* gaseous YCp2(SH)⁺, doublet, cation of: bis(cyclopentadienyl)(sulfanyl)yttrium: ωB97X-D3(BJ) shortest Y–C bond length (central atom to ligand) 2.556 Å, maximum Y–C distance (central atom to ligand) 2.640 Å, Y-S internuclear distance 2.670 Å, cyclopentadienyl–yttrium–cyclopentadienyl angle 138 °, ∠(Cp–Y–S)_min 92 °, maximum Cp_cent–Y–S angle 129 °